Simulation summary

Formula & Symmetry & Case & Theory & Result \\
\hline
Ca₃AlP₃ & Pnma, No. 62 & (101) facet, terminated by Ca (out of CaP) over P (out of CaP) and Ca & r²SCAN & vertical relaxation of surface calcium (negative towards the centre of the slab) 0.04 Å \\
YPdGa & Pnma, No. 62 & (101) facet, terminated by YPd over Y & r²SCAN & vertical relaxation of surface palladium (negative towards the centre of the slab) -0.34 Å; vertical relaxation of surface yttrium (negative towards the centre of the slab) -0.14 Å \\
MgSiO₃ ilmenite & - & (0001) facet, terminated by Mg over 3 O & r²SCAN & vertical relaxation of surface magnesium (negative towards the centre of the slab) -0.45 Å \\
Cu₂UO₂(PO₄)₂ & C2/m, No. 12 & (100) facet, terminated by half a layer of Cu over 2 O & r²SCAN & vertical relaxation of surface copper (negative towards the centre of the slab) -1.27 Å \\